Simulation summary

Task: estimate the r²SCAN+rVV10 result for initially bare β-Si3N4(10-10), after replacing 2.3 N per nm² by 3 F each (1.32 nm² cell) (remark: a rebuilt layer, which a real surface needn't reach; from a provisional projection).
Answer: avg. ICOHP (Si–N back bonds, intact), before modification, surface Si binding 1 added F -8.18 eV and ICOHP_avg,after of retained Si–N back bonds for surface Si coordinated by 1 added F -8.57 eV